- wurtzite AlN alloyed with In at 33.3% of the cation sites, (0001) epitaxial film, +1% biaxial strain, alloy modeled by one Al32In16N48 SQS: GGA-PBEsol (remark: the same calculation in HSE06 missed its lab check) computed band gap (counting any defect levels) 1.91 eV
- bare, unpassivated (001) surface of the C54 polymorph of TiSi2, surface Si atom (bonded to 2 Si and 4 Ti, and to Ga of the adsorbate; 0.1 Å below the adsorbate-free surface's top heavy atom) beside intact adsorbed GaMe3, areal coverage of 0.64 per square nanometer: PBEsol ΔSCF on r²SCAN+rVV10 geometries (remark: its lab check passed, but had no case like this; the thin slab distorts; the surface is metastable, as it has a lower form; at best metastable, as a reacted form is lower) Si 2p3/2 binding energy (referenced to the Fermi level, calibrated to one measured line) 99.15 eV, ΔEB(Si 2p3/2) relative to the substrate line -0.01 eV
- ZrO2 (polar orthorhombic Pca2₁) doped with Al on 18.8% of the cation sublattice and charge-balanced by vacancies on 4.69% of O sites, zero stress, one Zr26Al6O61 special quasirandom structure (SQS): HSE (remark: not checked against measurements; the polar phase is strongly distorted) unit-cell parameter a 5.220 Å, b 5.001 Å, unit-cell dimension along the c axis 5.051 Å
- isolated neutral O–Co diatomic system, different orbitals for different spins, lowest state found: scalar-relativistic r²SCAN S² expectation value at an internuclear distance of 0.125 Å 0.77, S² expectation value at an internuclear distance of 0.15 Å 0.80, S² expectation value at an internuclear distance of 0.2 Å 0.78, S² expectation value at an internuclear distance of 0.25 Å 0.78, S² expectation value at an internuclear distance of 0.3 Å 0.78, S² expectation value at an internuclear distance of 0.35 Å 0.78